Calculated properties

A Mn–Sc defect pair (MnGa–ScGa) in gallium nitride (charge +2, spin 1, about Cs symmetry, nucleus: Mn with 4 N at 1.78 to 1.81 Å, part of the defect and with the most spin) was studied in PBEsol on HSE06 geometries (remark: transition-metal guests' couplings missed their lab check; the orbital term is left out, and may be large), where its isotropic hyperfine constant a of ⁵⁵Mn equals -83.6 MHz and its axial hyperfine constant b(⁵⁵Mn) (A∥ = A_iso + 2b) equals -6.39 MHz.